DFT results

Task: estimate the DFT (PBEsol) result for an isolated Mo adatom on Ru(0001) with 25% Mg in the top layer (remark: the added element's arrangement is assumed).
Answer: nearest Ru neighbor distance at the minimum-energy binding site 2.34 Å, adatom height at the lowest-energy site, relative to the outermost atom of the clean surface 1.04 Å, net Bader charge at the lowest-energy adsorption site 0.20 e and magnitude of the adatom's Hirshfeld magnetic moment (spin only) at the lowest-energy site 0.00 Bohr magnetons

Q: What does r2SCAN+rVV10 give for a lone Mo adatom on two epitaxial Ru monolayers strained to the in-plane lattice of the underlying Ir(111) (remark: the program warned about an electronic state; the added element's arrangement is assumed)?
A: The nearest Ru neighbor distance at the minimum-energy binding site is 2.34 Å, the adatom height at the lowest-energy site, relative to the outermost atom of the clean surface is 1.67 Å, the net Bader charge at the lowest-energy adsorption site is 0.49 e, the magnitude of the adatom's Hirshfeld magnetic moment (spin only) at the lowest-energy site is 0.00 Bohr magnetons and the hcp-hollow energy minus fcc-hollow energy is -0.551 eV.